First-principles data

Compound, Symmetry, Case, Theory, Computed band gap [eV], expt.
NaO2Cl, "C2/c, monoclinic", -0.5% [001] uniaxial strain, AK13, 3.54, -
WN2, "Fd-3m, cubic", "(001) plane strained biaxially by +3.6%, remaining dimensions unchanged", DD-r2SCANH, 1.00, -
Ag3AuO2, "R-3m, rhombohedral", -, HSE06, 1.59, -
In3Al2P3Sb2, "R3m, rhombohedral", -, r2SCAN0, 1.02, -
α-Bi2O3, "P2_1/c, monoclinic", at 5 GPa, HSE06, 3.13, "Bi2O3 (α, monoclinic, P21/c) at ambient pressure: band gap 2.85 eV"
AgInSe2O8, "C2/m, monoclinic", -, BLYP, 1.17, -
ScZrRuCo, P4mm, +2.4% biaxial strain in the (100) plane, optPBE-vdW, 0.00, -
CuHSe, "P-1, triclinic", -, rVV10, 0.00, -
Hg2Tl4ClF3, "C222, orthorhombic", -, HSE06, 2.15, -
Mn8N, "Fm-3m, cubic", -, HISS, 0.00, -
Nb2V2CN3, "P2/m, monoclinic", -, HSE06, 0.00, -
BaCd2AuZn, "I4mm, tetragonal", -, HSE06, 0.00, -